trigonal In6PAs5 (P3m1), arsenic-site antimony (site 2 of 5), on 1 of 20 sublattice sites; MACE-MPA-0 (machine-learned potential); substitution energy E_sub: 0.43 eV
tetragonal AgHf2Sb3 (P-4m2), hafnium-site niobium, on 1 of 8 sublattice sites; PBEsol; substitution energy E_sub: 0.69 eV
cubic SrPbNb2O6 (Fm-3m), lead-site antimony, on 1 of 4 sublattice sites; PBEsol (remark: doubtful: the cell's symmetry or starting geometry may have kept it from a lower structure); substitution energy E_sub: 2.26 eV
AlGaO3 (P-1), Pb substituting for Al, 1 in 6; PBEsol; substitution energy E_sub: 7.20 eV